DFT results

## a Si dangling bond (backed by three Si) near the interface of SiO2 on Si0.75Ge0.25(001) strained to Si, 0.8 Å into the Si0.75Ge0.25 from interface 2, total charge +1, reaction: Si-H + H in a bond of the channel → bare Si + H2
r2SCAN meta-GGA results
remark: one path at one site in one model; the reactants have a lower arrangement; only H's modes are counted; the same calculation in HSE06 missed its lab check
change in forward barrier height due to zero-point energy, for hydrogen: -0.068 eV
ZPE correction to the forward barrier (D): -0.048 eV
ΔZPE of the reverse barrier with hydrogen: -0.011 eV
zero-point shift of the backward barrier, ²H: -0.008 eV
ΔZPE of reaction for H: -0.057 eV
reaction ZPE change, products minus reactants, with D: -0.040 eV

## monoclinic HfO2 (space group P21/c, monoclinic), diffusion of interstitial copper, path: the lowest for long-range travel within one plane, charge +1
HSE06 hybrid DFT results
remark: not checked against measurements
lowest principal component of the activation elastic dipole tensor, transition state minus the orientation average of the ground state (positive if the crystal expands): -2.2 eV
intermediate principal component of the activation elastic dipole, saddle point minus orientation-averaged ground state (positive if it expands the crystal): 13.9 eV
maximum eigenvalue of the elastic dipole difference P_saddle − ⟨Pgs⟩, with ⟨ ⟩ the average over orientations (positive = expansive): 19.2 eV

## rupture of the Si–N linkage of Si(NH2)(OH)2–NH2 (a molecular model of silicon nitride) on reaction with the F⁻ ion in water, 3 further explicit waters, etchant at 1 mol/L, associative path
DLPNO-CCSD(T)/CBS//B3LYP-D4 plus ωB97M-V/SMD solvation results
remark: this method missed its lab check
Gibbs free energy of the fourth transition state (Si-N bond cleavage) relative to the separated reactants at 25 °C: 30.0 kJ/mol
Gibbs free energy of the product complex relative to the separated reactants at 25 °C: -14.6 kJ/mol

## a free-standing (010) film of 9 cation layers cut from θ (C2/m) Al2O3, indexed on a 11.8 × 2.9 × 5.6 Å cell, bare
r2SCAN+rVV10 results
remark: not checked against measurements
average cation Bader charge in cation layer 1 from the surface (averaged over both surfaces): 2.48 e
average cation Bader charge in cation layer 2 from the surface (averaged over both surfaces): 2.49 e
average cation Bader charge in cation layer 3 from the surface (averaged over both surfaces): 2.50 e
average cation Bader charge in cation layer 4 from the surface (averaged over both surfaces): 2.50 e
average cation Bader charge in cation layer 5 from the surface (averaged over both surfaces): 2.50 e

## amorphous oxide of In and Zn in the atomic ratio 1:5, Zn atom (bonded to 4 O; 3.55 Å from the defect) at an O vacancy holding one H (charge +1; as H on metal; the missing O was bonded to 3 In; nearest metals In at 2.1 Å, In at 2.2 Å, In at 2.9 Å, In at 3.5 Å and Zn at 3.6 Å)
HSE06 on r2SCAN geometries results
remark: such values missed their lab check; a learned potential made the glass
C_Q(⁶⁷Zn): 25.3 MHz

## SrCu2Si2 (space group I4/mmm), r2SCAN structure
r2SCAN meta-GGA results
resistivity–mean free path product for transport along a, constant-λ approximation: 13.9 ×10⁻¹⁶ Ω m²
c-axis ρ₀λ figure of merit in the constant-mean-free-path approximation: 10.3 ×10⁻¹⁶ Ω m²
resistivity-mean free path product ρλ in the constant-λ approximation (from the orientationally averaged conductivity): 12.5 ×10⁻¹⁶ Ω m²

## clean surface of InGaZnO4 in the amorphous phase, C atom (bonded to 2 H, C and Al; C-C 1.54 Å, C-Al 1.95 Å) of intact adsorbed AlEt3, coverage 0.86 per nm²
r2SCAN on r2SCAN+rVV10 geometries results
remark: one small patch, and a learned potential made the glass; at best metastable, as a reacted form is lower
net Bader charge of the carbon atom in the ground state: -0.71 e
C Bader charge (core-hole state, incl. hole charge): -1.35 e
screening electrons gained by the adsorbate with the core hole (Bader count, which overstates charge transfer): 0.11

## single Mo adatom on Cu(111) with 0.25 ML Pb substituted into the top layer
r2SCAN+rVV10 in VASP results
remark: not checked against measurements; the adatom is metastable, as it's lower once it enters or rearranges the surface; functionals disagree on its spin; the added element's arrangement is assumed
adatom migration barrier for hopping in the most favorable direction: 0.496 eV

## MoF5 on Si-terminated Mo3Si(110)
detailed balance with unit sticking on rev-vdW-DF2 results
remark: this method missed its lab check on binding energies; some starts fell apart, so it may be short-lived
base-10 logarithm of the desorption rate constant in s⁻¹ at 200 °C: -10.7
base-10 logarithm of the desorption rate constant in s⁻¹ at 300 °C: -5.5
base-10 logarithm of the desorption rate constant in s⁻¹ at 400 °C: -1.9

## 3C-SiC (space group F-43m, cubic), erbium-for-silicon substitution, charge -1, no free-carrier scattering
PBEsol (partly with r2SCAN force constants) + T-matrix and Boltzmann transport results
remark: the same calculation in r2SCAN missed its lab check on dopants that give free carriers; the defect's scattering is probably a little low; rough, as it's largely extrapolated to long waves; from a small supercell, whose images affect the defect strongly
phononic thermal conductivity at 300 K with 1 × 10²¹ defects per cubic centimetre: 42.8 W/(m K)

## IrF6* on Zn-precovered Ir(111), 15.5 Zn nm⁻², 1.03 nm² cell
rev-vdW-DF2 results
d(Ir_ads–Zn_surf), shortest: 2.49 Å
d(F_ads–Zn_surf), shortest: 2.12 Å
maximum Ir-F bond length within the adsorbate: 2.21 Å

## Ti(CH3)2Cl2 adsorbate on Al-terminated γ-TiAl (110)
rev-vdW-DF2 results
Bader charge on the adsorbate (net): -1.74 e
work function shift on adsorption at 1 adsorbate per 1.37 nm²: 0.02 eV
harmonic ν_max of the adsorbate: 3005 cm^-1